HSE06 ΔSCF on r2SCAN geometries predicts that Hg on Sn's site in rutile SnO2 in P42/mnm (charge -2, atom: Sn with 6 O at 1.98 to 2.09 Å, 3.2 Å from the defect) (remark: such values missed their lab check, which had only other elements) has a core-level Sn 3d binding-energy shift (relative to the perfect crystal) of -1.07 eV.